Simulation summary

Crystal; Symmetry; System; Theory; Result
Zn2MgS3; Cmc2_1, no. 36; Li in an interstitial position; the study of a defect (r2SCAN, against HSE06's band edges); "E_form (mid-gap Fermi level, growth conditions favoring the defect) 0.50 eV; interstitial formation energy at mid-gap (elemental reference) -0.78 eV"
Al4SrO7; C2/c, no. 15; Na incorporated on the Sr sublattice; the study of a defect (r2SCAN, against HSE06's band edges, with one trapped carrier's self-interaction removed); E_form (mid-gap Fermi level, growth conditions favoring the defect) 0.39 eV
HfTaN3; Pnma; Te on Hf's site; the study of a defect (r2SCAN, against HSE06's band edges); "E_form (mid-gap Fermi level, growth conditions favoring the defect) 5.62 eV; formation energy of the defect on its preferred site (Fermi level at midgap, most favourable chemical potentials) 5.62 eV"
HgAg2SiTe2Se2; C2, no. 5; vanadium incorporated on the Si sublattice; the study of a defect (r2SCAN+rVV10, against HSE06's band edges); E_form (mid-gap Fermi level, growth conditions favoring the defect) 0.85 eV
GeS2; I-42d, no. 122; H in an interstitial position; the study of a defect (r2SCAN, against HSE06's band edges); E_form (mid-gap Fermi level, growth conditions favoring the defect) 1.41 eV
Bi2SmO4Br; P4/mmm, no. 123; Pb incorporated on the Bi sublattice; the study of a defect (r2SCAN, against HSE06's band edges, with one trapped carrier's self-interaction removed); E_form (mid-gap Fermi level, growth conditions favoring the defect) 0.34 eV
HgAg2GeTeSe3; Cm, no. 8; Co in an interstitial position; the study of a defect (r2SCAN+rVV10, against HSE06's band edges); "E_form (mid-gap Fermi level, growth conditions favoring the defect) 1.18 eV; interstitial formation energy at mid-gap (elemental reference) 0.71 eV"
Zn2SiO4-II; -; N in an interstitial position; the study of a defect (r2SCAN, against HSE06's band edges); "E_form (mid-gap Fermi level, growth conditions favoring the defect) 5.45 eV; interstitial formation energy at mid-gap (elemental reference) 4.42 eV"
Sc2TeS2; Immm, no. 71; Na in an interstitial position; the study of a defect (r2SCAN+rVV10, against HSE06's band edges); "E_form (mid-gap Fermi level, growth conditions favoring the defect) -0.12 eV; interstitial formation energy at mid-gap (elemental reference) -1.88 eV"
4H-SiC; P63mc; Cd on Si's site; the study of a defect (r2SCAN, against HSE06's band edges); "E_form (mid-gap Fermi level, growth conditions favoring the defect) 5.30 eV; formation energy of the defect on its preferred site (Fermi level at midgap, most favourable chemical potentials) 5.30 eV"
BaTi4O9; Pmmn; interstitial Ag; the study of a defect (r2SCAN, against HSE06's band edges); "E_form (mid-gap Fermi level, growth conditions favoring the defect) 1.15 eV; interstitial formation energy at mid-gap (elemental reference) 1.15 eV"
AgIn3As2Te2; P-4m2; interstitial F; the study of a defect (r2SCAN+rVV10, against HSE06's band edges); "E_form (mid-gap Fermi level, growth conditions favoring the defect) 0.53 eV; interstitial formation energy at mid-gap (elemental reference) -3.01 eV"
Ag2S3; Fdd2, no. 43; P incorporated on the S sublattice; the study of a defect (r2SCAN+rVV10, against HSE06's band edges); E_form (mid-gap Fermi level, growth conditions favoring the defect) 1.00 eV
CdMgSi2As4; I-4, no. 82; Ni incorporated on the Si sublattice; the study of a defect (r2SCAN, against HSE06's band edges); "E_form (mid-gap Fermi level, growth conditions favoring the defect) 1.76 eV; formation energy of the defect on its preferred site (Fermi level at midgap, most favourable chemical potentials) 1.76 eV"
HgAg2GeTe2Se2; C2, no. 5; Li incorporated on the Ag sublattice; the study of a defect (r2SCAN+rVV10, against HSE06's band edges); E_form (mid-gap Fermi level, growth conditions favoring the defect) 0.10 eV
baddeleyite-type HfO2; -; Ni in an interstitial position; the study of a defect (r2SCAN, against HSE06's band edges); "E_form (mid-gap Fermi level, growth conditions favoring the defect) 2.16 eV; interstitial formation energy at mid-gap (elemental reference) 2.16 eV"
GaCdSbTe; R3m, no. 160; Na in an interstitial position; the study of a defect (r2SCAN+rVV10, against HSE06's band edges); "E_form (mid-gap Fermi level, growth conditions favoring the defect) 0.49 eV; interstitial formation energy at mid-gap (elemental reference) -0.71 eV"
HgMg2Te3; Cc, no. 9; P in an interstitial position; the study of a defect (r2SCAN+rVV10, against HSE06's band edges, with one trapped carrier's self-interaction removed); "E_form (mid-gap Fermi level, growth conditions favoring the defect) 2.25 eV; interstitial formation energy at mid-gap (elemental reference) 2.25 eV"
CdAg2GeS4; Pna2_1, no. 33; In incorporated on the Ge sublattice; the study of a defect (r2SCAN, against HSE06's band edges); E_form (mid-gap Fermi level, growth conditions favoring the defect) 0.57 eV
β-TaON; P2_1/c, no. 14; F in an interstitial position; the study of a defect (r2SCAN, against HSE06's band edges); "E_form (mid-gap Fermi level, growth conditions favoring the defect) 3.60 eV; interstitial formation energy at mid-gap (elemental reference) -0.26 eV"
V2Ba2O7; P-1, no. 2; Bi incorporated on the vanadium sublattice; the study of a defect (r2SCAN, against HSE06's band edges); E_form (mid-gap Fermi level, growth conditions favoring the defect) 3.11 eV
SnSi2O6; C2/c, no. 15; Al in an interstitial position; the study of a defect (r2SCAN, against HSE06's band edges); "E_form (mid-gap Fermi level, growth conditions favoring the defect) 2.08 eV; interstitial formation energy at mid-gap (elemental reference) -2.01 eV"
NdIO5; C2/c, no. 15; O vacancy defect; the study of a defect (r2SCAN, against HSE06's band edges); "E_form (mid-gap Fermi level, growth conditions favoring the defect) 0.77 eV; formation energy of the defect on its preferred site (Fermi level at midgap, most favourable chemical potentials) 0.74 eV"
wurtzite ZnO; P63mc; Au on Zn's site; the study of a defect (r2SCAN, against HSE06's band edges); E_form (mid-gap Fermi level, growth conditions favoring the defect) 2.90 eV
MgB7; Imma, no. 74; Na in an interstitial position; the study of a defect (r2SCAN, against HSE06's band edges); "E_form (mid-gap Fermi level, growth conditions favoring the defect) 2.23 eV; interstitial formation energy at mid-gap (elemental reference) 2.20 eV"
SnBe2GeP4; I-4, no. 82; In incorporated on the Sn sublattice; the study of a defect (r2SCAN, against HSE06's band edges); "E_form (mid-gap Fermi level, growth conditions favoring the defect) 0.26 eV; formation energy of the defect on its preferred site (Fermi level at midgap, most favourable chemical potentials) 0.26 eV"
Cd2Ge2AsP3; C2; Sb on Ge's site; the study of a defect (r2SCAN, against HSE06's band edges); "E_form (mid-gap Fermi level, growth conditions favoring the defect) 0.97 eV; formation energy of the defect on its preferred site (Fermi level at midgap, most favourable chemical potentials) 0.97 eV"
GaIn3O6; R-3, no. 148; Co in an interstitial position; the study of a defect (r2SCAN, against HSE06's band edges); "E_form (mid-gap Fermi level, growth conditions favoring the defect) 0.05 eV; interstitial formation energy at mid-gap (elemental reference) 0.05 eV"
ZnBeGe2As4; I-42m, no. 121; Co incorporated on the Ge sublattice; the study of a defect (r2SCAN, against HSE06's band edges); E_form (mid-gap Fermi level, growth conditions favoring the defect) 1.64 eV
NbAgRb2S4; Fddd, no. 70; Zr incorporated on the Nb sublattice; the study of a defect (r2SCAN+rVV10, against HSE06's band edges, with one trapped carrier's self-interaction removed); E_form (mid-gap Fermi level, growth conditions favoring the defect) 0.66 eV
ZrSiO4; I41/amd; interstitial Na; the study of a defect (r2SCAN, against HSE06's band edges); "E_form (mid-gap Fermi level, growth conditions favoring the defect) 1.67 eV; interstitial formation energy at mid-gap (elemental reference) 0.89 eV"
Ta2MgN4; Cmcm, no. 63; Cu in an interstitial position; the study of a defect (r2SCAN, against HSE06's band edges); "E_form (mid-gap Fermi level, growth conditions favoring the defect) 1.66 eV; interstitial formation energy at mid-gap (elemental reference) 1.66 eV"